Task: estimate the scalar-relativistic r2SCAN result for an isolated neutral Xe–Pt atom pair (unrestricted formalism, lowest electronic state obtained).
Answer: net number of unpaired spins (1.6 Å apart) 0.00, net number of unpaired spins (1.8 Å apart) 0.00, net number of unpaired spins (2 Å apart) 0.00, net number of unpaired spins (2.2 Å apart) 0.00 and net number of unpaired spins (2.4 Å apart) 0.00

Task: estimate the scalar-relativistic PBE0 result for an isolated neutral He–B atom pair (unrestricted formalism, lowest electronic state obtained) (remark: unlike r2SCAN's).
Answer: net number of unpaired spins (0.3 Å apart) 1 and net number of unpaired spins (0.9 Å apart) 1

Q: What does scalar-relativistic r2SCAN give for an isolated neutral Mn–Cu atom pair (unrestricted formalism, lowest electronic state obtained)?
A: The net number of unpaired spins (1.3 Å apart) is 4, the net number of unpaired spins (1.4 Å apart) is 6, the net number of unpaired spins (1.5 Å apart) is 6, the net number of unpaired spins (1.6 Å apart) is 6, the net number of unpaired spins (1.8 Å apart) is 6 and the net number of unpaired spins (2 Å apart) is 6.

Task: estimate the scalar-relativistic Hartree-Fock result for an isolated pair of neutral Y and Hg atoms (lowest electronic state found, spin-unrestricted) (remark: unlike r2SCAN's).
Answer: net number of unpaired spins (0.4 Å apart) 5, net number of unpaired spins (0.6 Å apart) 3, net number of unpaired spins (0.8 Å apart) 3, net number of unpaired spins (0.9 Å apart) 3, net number of unpaired spins (1 Å apart) 3 and net number of unpaired spins (1.1 Å apart) 3

Task: estimate the scalar-relativistic r2SCAN result for an isolated neutral Rh–I atom pair (unrestricted formalism, lowest electronic state obtained).
Answer: net number of unpaired spins (1.5 Å apart) 2, net number of unpaired spins (1.6 Å apart) 2, net number of unpaired spins (1.8 Å apart) 2, net number of unpaired spins (2 Å apart) 2 and net number of unpaired spins (2.2 Å apart) 2

Task: estimate the scalar-relativistic MP2 result for an isolated pair of neutral B and Cs atoms (lowest electronic state found, spin-unrestricted) (remark: unlike r2SCAN's).
Answer: net number of unpaired spins (0.35 Å apart) 0.00 and net number of unpaired spins (0.6 Å apart) 0.00

Task: estimate the scalar-relativistic r2SCAN result for the B–B pair (neutral atoms, isolated) (unrestricted formalism, lowest electronic state obtained).
Answer: net number of unpaired spins (0.25 Å apart) 0.00, net number of unpaired spins (0.3 Å apart) 0.00, net number of unpaired spins (0.35 Å apart) 0.00, net number of unpaired spins (0.4 Å apart) 0.00, net number of unpaired spins (0.45 Å apart) 0.00 and net number of unpaired spins (0.5 Å apart) 0.00

Q: What does scalar-relativistic CCSD(T) give for an isolated neutral Na–Ru atom pair (unrestricted formalism, lowest electronic state obtained) (remark: unlike r2SCAN's)?
A: The net number of unpaired spins (0.6 Å apart) is 3 and the net number of unpaired spins (0.9 Å apart) is 3.

Task: estimate the scalar-relativistic ωB97M-V result for an isolated neutral Ti–Sr atom pair (unrestricted formalism, lowest electronic state obtained) (remark: unlike r2SCAN's).
Answer: net number of unpaired spins (1.8 Å apart) 0.00

Task: estimate the scalar-relativistic LDA result for an isolated neutral Ni–Os atom pair (unrestricted formalism, lowest electronic state obtained) (remark: unlike r2SCAN's).
Answer: net number of unpaired spins (1.5 Å apart) 2

Task: estimate the scalar-relativistic MP2 result for an isolated neutral Ca–Ge atom pair (unrestricted formalism, lowest electronic state obtained) (remark: unlike r2SCAN's).
Answer: net number of unpaired spins (0.9 Å apart) 0.00

Task: estimate the scalar-relativistic MP2 result for an isolated neutral Y–Hf atom pair (unrestricted formalism, lowest electronic state obtained) (remark: unlike r2SCAN's).
Answer: net number of unpaired spins (1.6 Å apart) 1